DFT results

formula  symmetry  method  remark  ΔE_mix vs. C2/c ZrMoO5 and C2/c HfMoO5 [meV atom⁻¹]
triclinic HfMo2O10Zr  P-1  DFT (r2SCAN)  doubtful: the cell and its end members may not have kept one structure  -0.422